Computed values

When a Ga atom (bonded to 5 O; 3.85 Å from the defect) at interstitial H (charge -1; as H on metal; nearest metals Zn at 1.7 Å, Ga at 1.9 Å, In at 3.0 Å, In at 3.3 Å and Zn at 3.4 Å) in amorphous InGaZnO4 is calculated with r2SCAN (remark: such values missed their lab check; a learned potential made the glass; usually not the lowest form at this charge), the C_Q (e²qQ/h) of ⁷¹Ga is 6.6 MHz and the EFG asymmetry parameter η is 0.77.
When a Ga atom (bonded to 6 O at 1.92 to 2.04 Å) in In-Ga-Zn oxide (amorphous, 1:4:1 metal atomic ratio) (non-defective cell, melt-quench realization 2) is calculated with r2SCAN with semicore states (remark: such values missed their lab check; a learned potential made the glass), the C_Q (e²qQ/h) of ⁷¹Ga is -7.3 MHz.
When a Ga atom (bonded to 4 O at 1.82 to 1.90 Å) in Ga2O3 in the amorphous phase (non-defective cell, melt-quench realization 3) is calculated with HSE06 on r2SCAN geometries (remark: such values missed their lab check; a learned potential made the glass), the C_Q (e²qQ/h) of ⁷¹Ga is -17.0 MHz.
We ran HSE06 on r2SCAN geometries on a Ga atom (bonded to 4 O; 3.47 Å from the defect) at interstitial H (charge -1; as a hydroxyl; nearest metals Zn at 2.4 Å, Zn at 2.5 Å, Zn at 2.8 Å, In at 2.9 Å and Ga at 2.9 Å) in In-Ga-Zn oxide (amorphous, 1:3:2 metal atomic ratio) (remark: such values missed their lab check; a learned potential made the glass; metals trap two of the electrons, and in HSE06 such forms are almost never as stable as charge +1) and found that its C_Q (e²qQ/h) of ⁷¹Ga is -20.9 MHz.
When a Ga atom (bonded to 4 O; 2.75 Å from the defect) at an O vacancy holding one H (charge +1; as H on metal; the missing O was bonded to 1 In and 3 Ga; nearest metals Ga at 1.8 Å, In at 2.0 Å, Ga at 2.5 Å, Ga at 2.7 Å and Ga at 3.0 Å) in amorphous In-Ga oxide (In:Ga = 1:1) is calculated with LAK on r2SCAN geometries (remark: such values missed their lab check; a learned potential made the glass), the C_Q (e²qQ/h) of ⁷¹Ga is -17.4 MHz.
When a Ga atom (bonded to 4 O; 3.71 Å from the defect) at interstitial H (charge +1; as a hydroxyl; nearest metals Ga at 2.4 Å, Ga at 2.5 Å, In at 2.7 Å, Ga at 2.8 Å and Ga at 3.0 Å) in amorphous In-Ga oxide (In:Ga = 1:5) is calculated with r2SCAN (remark: such values missed their lab check; a learned potential made the glass), the C_Q (e²qQ/h) of ⁷¹Ga is -13.0 MHz and the EFG asymmetry parameter η is 0.63.
We ran r2SCAN on a Ga atom (bonded to 4 O; 3.69 Å from the defect) at an O vacancy holding one H (charge -1; as H on metal; the missing O was bonded to 2 In and 2 Ga; nearest metals In at 1.5 Å, Zn at 1.7 Å, In at 2.3 Å, Ga at 2.8 Å and Ga at 3.7 Å) in In-Ga-Zn oxide (amorphous, 4:2:3 metal atomic ratio) (remark: such values missed their lab check; a learned potential made the glass; metals trap two of the electrons, and in HSE06 such forms are almost never as stable as charge +1; the sign means little, as η is near 1) and found that its C_Q (e²qQ/h) of ⁷¹Ga is -17.8 MHz and its EFG asymmetry parameter η is 0.96.
We ran r2SCAN on a Ga atom (bonded to 4 O; 3.84 Å from the defect) at an O vacancy (charge 0; the missing O was bonded to 1 In and 2 Zn; nearest metals In at 1.8 Å, Zn at 1.8 Å, Zn at 2.2 Å, Zn at 2.8 Å and In at 3.4 Å) in In-Ga-Zn oxide (amorphous, 1:1:2 metal atomic ratio) (remark: such values missed their lab check; a learned potential made the glass) and found that its C_Q (e²qQ/h) of ⁷¹Ga is -13.1 MHz and its EFG asymmetry parameter η is 0.48.